DFT results

According to HSE, Ce on Mo's site in 2H-MoTe2 (space group P63/mmc) has a shortest Ce–Te bond length, q = 0 of 2.93 Å, a distance of the Ce atom from the lattice site, charge 0 of 0.03 Å, a shortest Ce–Te bond length, q = -1 of 2.91 Å, a distance of the Ce atom from the lattice site, charge -1 of 0.01 Å, a shortest Ce–Te bond length, q = -2 of 2.91 Å and a distance of the Ce atom from the lattice site, charge -2 of 0.00 Å.